compound, space group, case, theory, remark, result, experimental value
LiCa7Ge3H3, Pnma, Co on Li's site, r2SCAN with HSE06 band edges, further charges may be stable, ZPL (e⁻ capture at q = +1) 0.98 eV; Franck–Condon shift for electron capture at charge +1 0.41 eV; average phonon energy for electron capture in charge state +1 80 meV; Huang–Rhys factor (lower bound) for electron capture in the +1 charge state 5.1; classical barrier height Eb for radiationless electron capture at defect charge +1 0.20 eV; photoluminescence peak energy for radiative recombination of a conduction-band electron with the defect in charge state +1 0.57 eV, -
Y₂ScN₃, "P3̄m1, trigonal", "Ho dopant on an Y site, under the most favorable growth conditions for the defect", r2SCAN with HSE06 band edges, -, defect formation energy at mid-gap 0.05 eV, -
Cu₂CdGeSe₂S₂, "Fmm2, orthorhombic", In dopant on a Cd site, r2SCAN with HSE06 band edges, -, charge-state transition level (+/0) referenced to the VBM 1.21 eV; charge-state transition level (+/0) under the CBM 0.01 eV, -
hafnium silicate (HfSiO₄), "I4₁/amd, tetragonal", C at an interstitial site, r2SCAN with HSE06 band edges, further charges may be stable, zero-phonon transition energy for hole capture by the q = -1 defect 4.07 eV; lattice relaxation energy for hole capture by the -1 charge state 1.38 eV; peak emission energy Eem for hole capture at charge -1 (if radiative) 2.69 eV; full width at half maximum of the emission band at 300 K for hole capture at charge -1 0.78 eV, -
HgCd₂SeS₂, "Cmc2₁, orthorhombic", "Tb dopant on a Hg site, under the most favorable growth conditions for the defect", r2SCAN+rVV10 with HSE06 band edges, -, defect formation energy at mid-gap 0.65 eV, -
TlSbP2S6, P21, "S vacancy, site 2a at 0.09 0.7 0.23, in the growth that favours it most", r2SCAN+rVV10 with HSE06 band edges, -, ΔEf(q = +2) with the Fermi energy at the VBM -0.56 eV; ΔEf(q = +1) with the Fermi energy at the VBM 0.07 eV; ΔEf(q = 0) with the Fermi energy at the VBM 0.73 eV; ΔEf(q = -1) with the Fermi energy at the VBM 2.84 eV; ΔEf(q = -2) with the Fermi energy at the VBM 5.00 eV, -
wurtzite beryllium telluride, -, "Ga dopant on a Be site, under the most favorable growth conditions for the defect", r2SCAN with HSE06 band edges, -, defect formation energy at mid-gap 1.15 eV, -
Ba₂Si₅N₈, "Pmn2₁, orthorhombic", "(001) surface plane, Si-terminated, with BaN₂ beneath, from the bulk band edges", r²SCAN, -, electron affinity (EA) -0.34 eV, -
Zr6C2O3N, C2/m, "(001) surface, ending in half a plane of O over 3 Zr", r²SCAN, -, out-of-plane displacement of outer oxygen atoms (positive away from the slab centre) -0.31 Å, -
Zr3Zn3C, Fd-3m, "(110) surface, ending in Zn over 2 Zr", r²SCAN, -, E_vac − EF 3.65 eV, -
AlCl3, C2/m, "(010) surface, ending in 2 Cl over Al, from the bulk band edges", r2SCAN+rVV10, -, electron affinity (EA) 3.53 eV, -
RbZn₄(BO₃)₃, "P2/c, monoclinic", "B monovacancy, Wyckoff position 2f (0.5, 0.65, 0.25)", r2SCAN with HSE06 band edges, further charges may be stable, charge-state transition level (-/2-) referenced to the VBM 2.86 eV; charge-state transition level (-/2-) under the CBM 1.91 eV; charge-state transition level (2-/3-) referenced to the VBM 2.99 eV; charge-state transition level (2-/3-) under the CBM 1.77 eV, -
Ti(AsO₄)F, "C2/c, monoclinic", "(101) surface plane, terminated by 0.5 F (out of TiAsF), with O, O, TiAsF₀.₅ (out of TiAsF) and O beneath", r²SCAN, -, out-of-plane displacement of outer fluorine atoms (positive away from the slab centre) -0.09 Å, -
lithium closo-decaborate (Li₂B₁₀H₁₀), "P6₄22, hexagonal", "(0001) surface plane, terminated by 2 H, with Li beneath, from the bulk band edges", HSE, -, electron affinity (EA) 1.42 eV, -
BaGaAlTe4, P4/nbm, "K on Ba's site, in the growth that favours it most", r2SCAN+rVV10 with HSE06 band edges, -, defect formation energy at mid-gap 0.21 eV, -
La6SbP2Te3, C2/m, "(20-1) surface, ending in half a plane of Te over 3 La", r2SCAN+rVV10, -, azimuthally averaged tensile surface stress -0.1 N/m, -
tau4-FeAl₃Si₂, "Pbcn, orthorhombic", dilute limit of In doping, r²SCAN, it replaces Al, solution energy E_sol at solute saturation 1.02 eV; ΔV 6.6 Å³ per solute atom, -
cubic aluminum fluoride, -, "(210) surface plane, terminated by half a layer of AlF₂, with F beneath, from the bulk band edges", r²SCAN, -, VBM depth below vacuum 11.99 eV, -
Sc3Pt2Au, P4/mmm, "(110) surface, ending in Sc3Pt2Au over Sc3Pt2Au", r²SCAN, -, out-of-plane displacement of outer scandium atoms (positive away from the slab centre) 0.03 Å; out-of-plane displacement of outer platinum atoms (positive away from the slab centre) -0.24 Å; out-of-plane displacement of outer gold atoms (positive away from the slab centre) -0.15 Å, -
β-copper gallium oxide, -, "(010) surface plane, O-terminated, with CuGa beneath, from the bulk band edges", r²SCAN, -, electron affinity (EA) 5.13 eV, -
bismuth triborate (BiB₃O₆), "Pca2₁, orthorhombic", "Bi monovacancy, under the most favorable growth conditions for the defect", r2SCAN with HSE06 band edges, further charges may be stable, ΔEf(q = -3) with the Fermi energy at the VBM 9.57 eV, -
orthorhombic chromium monoboride, -, "(111) surface plane, B-terminated, with Cr beneath", r²SCAN, -, E_vac − EF 5.04 eV, CrB (Cmcm): work function = 3.03 eV (298 K)
ordered Mg₀.₅Cd₀.₅Se, "R3m, rhombohedral", "(011̄8) surface plane, MgCdSe₂-terminated, with MgCdSe₂ beneath", r2SCAN+rVV10, -, surface energy γ̄ (mean of top and bottom surfaces) 0.55 J/m2; isotropic part of the mean tensile surface stress 0.2 N/m, -
ordered Mg₀.₁₂₅Zn₀.₈₇₅O, "P3m1, trigonal", -, r²SCAN, -, V/N 11.8 Å3/atom, -
SrSiN2, P21/c, P on Si's site, r2SCAN with HSE06 band edges, further charges may be stable, charge-state transition level (+/-) referenced to the VBM 3.11 eV; charge-state transition level (+/-) under the CBM 0.97 eV, -
Ca₄CoO₆, "R3̄c, rhombohedral", "(112̄0) surface plane, terminated by 2 Ca, with 2 O beneath", r2SCAN+U, -, out-of-plane displacement of outer calcium atoms (positive away from the slab centre) -0.25 Å, -
Cu2WO4, P-1, "Gd on Cu's site, site 2i at 0.22 0.7 0.4", r2SCAN with HSE06 band edges, further charges may be stable, number of unpaired electrons outside 4f shells in charge state +2 0.00; number of unpaired electrons outside 4f shells in charge state +1 1, -
Li2ZnSnSe4, Pc, "Sn vacancy, in the growth that favours it most", r2SCAN with HSE06 band edges, -, ΔEf(q = -4) with the Fermi energy at the VBM 11.03 eV, -
YCuIn, "P6̄2m, hexagonal", "(101̄0) surface plane, terminated by half a layer of YCuIn, with In beneath", r²SCAN, -, surface energy per unit area 1.41 J/m2, -
MnIr₄, "I4/m, tetragonal", "(110) surface plane, Mn-terminated, with Ir beneath and, on the other side, Ir-terminated, with Ir and Ir beneath", r²SCAN, -, surface energy γ̄ (mean of top and bottom surfaces) 2.94 J/m2; isotropic part of the mean tensile surface stress 2.3 N/m, -
AuAlS₂, "Pccm, orthorhombic", -, r2SCAN+rVV10, -, ΔEf -0.78 eV atom⁻¹, -
ReAl₆, "Cmcm, orthorhombic", "(110) surface plane, Al-terminated, with 2 Al beneath", r²SCAN, -, azimuthally averaged tensile surface stress 1.4 N/m, -